DFT results

compound & symmetry & system & theory & remark & E$_{vac}$ − E$_{VBM}$ [eV] \\
\hline
FeSeO$_{4}$ (100) & Pmn2$_{1}$, #31 & thickness t = 11.9 Å & r2SCAN meta-GGA & not the ground state & 5.64 \\
CdZn$_{2}$S$_{3}$ (100) & Imm2, #44 & thickness t = 9.7 Å & HISS & - & 7.03 \\
Ga$_{3}$AlP$_{2}$Sb$_{2}$ (11$\bar{2}$0) & R3m, #160 & thickness t = 6.1 Å & HSE06 hybrid DFT & - & 5.38 \\
Mg$_{2}$SSe (110) & I$\bar{4}$2d, #122 & thickness t = 12.3 Å & rSCAN & - & 6.55 \\
Pb$_{4}$CdS$_{3}$Se$_{2}$ (100) & I4mm, #107 & thickness t = 8.4 Å & r2SCAN meta-GGA & - & 4.90 \\
Sb$_{2}$Te$_{3}$ & P$\bar{3}$m1, #164 & two-dimensional (2D) nanosheet, 1-layer-thick film & SCAN+rVV10 & - & 5.08 \\
KTlS & P21/m & (100) surface, 16.7 Å film & r2SCAN+SOC & - & 3.49 \\
Mo$_{4}$S$_{5}$Se$_{2}$Te & - & neutral missing selenium atom (VSe) (site 2 of 2) in a sheet, 36-atom host supercell & DFT-LDA & doubtful & 5.34 \\
CuGa$_{2}$AsTe$_{2}$ (100) & I$\bar{4}$m2, #119 & thickness t = 10.4 Å & HSE12s & - & 4.47 \\
MgTiO$_{3}$ (100) & P$\bar{1}$, #2 & thickness t = 5.0 Å & HISS & - & 7.44 \\
Na$_{4}$LiI$_{5}$ (010) & Immm, #71 & thickness t = 12.7 Å & WC & - & 5.89 \\
ZnInNO (010) & Pmc2$_{1}$, #26 & thickness t = 5.8 Å & HSE06 hybrid DFT & doubtful: the cells may differ in a second way, such as a distortion that only some of them made, so their differences needn't come from the stated change & 5.91 \\
KZrSe$_{2}$F (010) & P2$_{1}$/m, #11 & thickness t = 7.7 Å & DFT-LDA & - & 5.53 \\
rhombohedral NaN$_{3}$ (10$\bar{1}$0) & - & thickness t = 10.5 Å & TM & - & 4.03 \\
Li$_{2}$MgTiO$_{4}$ (100) & I$\bar{4}$m2, #119 & thickness t = 8.1 Å & WC & - & 5.75 \\
MgTi3O6 & R-3 & (11-20) surface, 10.3 Å film & HISS & - & 5.21 \\
NaBaAgSnSe$_{4}$ (100) & I$\bar{4}$, #82 & thickness t = 3.7 Å & r2SCAN+SOC & - & 5.98 \\
MgHgTe$_{2}$ (110) & I$\bar{4}$2d, #122 & thickness t = 11.4 Å & HSE06 hybrid DFT & - & 5.82 \\
LiAlO$_{2}$ (110) & I4$_{1}$/amd, #141 & thickness t = 6.9 Å & HSE06 hybrid DFT & - & 6.57 \\
ZnVO$_{3}$ (010) & Cmcm, #63 & thickness t = 15.2 Å & r2SCAN meta-GGA & - & 5.74 \\
K$_{2}$TlBr$_{3}$ (010) & Immm, #71 & thickness t = 16.3 Å & DFT (PBEsol) & - & 5.42 \\
In2AlAs2Sb & I-4m2 & (100) surface, 8.6 Å film & r2SCAN+SOC & - & 4.88 \\
scheelite-type EuVO$_{4}$ (001) & - & thickness t = 11.3 Å & HSE06 hybrid DFT & - & 8.21 \\
Zn$_{3}$S$_{2}$Te (11$\bar{2}$0) & P3m1, #156 & thickness t = 7.9 Å & optB88-vdW & - & 5.67 \\